compound, symmetry, theory, remark, top zone-centre optical mode [cm⁻¹]
As2CuGa3Se2, P-4m2, DFT-HSE06, without LO-TO splitting, 282